According to PET-OMat-S (machine-learned potential), MgMnZnN3 (magnesium manganese zinc nitride) [#9] (+2.4% equibiaxial strain in (100), other strain components zero) has a strain energy of 12.50 meV/atom and an average in-plane normal stress (+ tensile, − compressive) of 6.706 GPa.
According to PET-OMat-S (machine-learned potential), In6PAs4Sb [P3m1] (-1.2% uniaxial strain along [0001]) has a strain energy of 1.119 meV/atom and a uniaxial stress (tension positive) of -0.967 GPa.
According to DFT (PBE), CdZn2HgSe2Te2 [Cmm2] (+6.75% shear strain between [010] and [100]) has a strain energy of 4.679 meV/atom and a shear stress of 0.748 GPa.
According to PET-OMat-S (machine-learned potential), In4GaAlN6 (indium gallium aluminum nitride) [#156] (uniaxially strained by -1% along [11-20]) has a strain energy of 0.788 meV/atom and a uniaxial stress (tension positive) of -1.787 GPa.